Formula & Symmetry & Case & Functional & Remark & VBM depth below vacuum [eV] \\
\hline
Y2Sc2AlN5 & C2/m & (100) surface, 18.8 Å film & DFT-LDA & - & 3.15 \\
B3N2P & I-4m2 & (100) surface, 8.3 Å film & r2SCAN meta-GGA & - & 4.67 \\
ScPdP & Pnma & (001) surface, 3.7 Å film & DFT (PBEsol) & - & 3.90 \\
(001) tetragonal IrIn2O6 surface & P4_2/mnm & d_slab = 9.8 Å & r2SCAN+D3(BJ) & - & 4.70 \\
RbAu2PSe4 & I222 & (100) surface, 12.8 Å film & r2SCAN+D3(BJ)-ATM & - & 4.83 \\
(100) orthorhombic In2PAs surface & Pmn2_1 & d_slab = 8.5 Å & HISS & - & 5.73 \\
(100) monoclinic CuIrS2 surface & P2/m & d_slab = 5.9 Å & r2SCAN meta-GGA & - & 4.30 \\
(100) tetragonal Cd3Hg2S4Se surface & I-4m2 & d_slab = 8.3 Å & r2SCAN+D3(BJ) & - & 5.79 \\
gray As & - & 2D slab, 2 layers thick & r2SCAN+D4 & - & 5.26 \\
Hf2SnS6 & - & neutral missing sulfur atom (v_S) in a sheet, cell size N_atoms = 36 & r2SCAN+D3(BJ)-ATM & doubtful & 6.51 \\
(001) monoclinic RbNaCdO2 surface & C2/c & d_slab = 9.6 Å & HSE12s & - & 4.25 \\
(010) monoclinic CaZnAs surface & C2/m & d_slab = 10.5 Å & PBEsol+U & - & 3.52 \\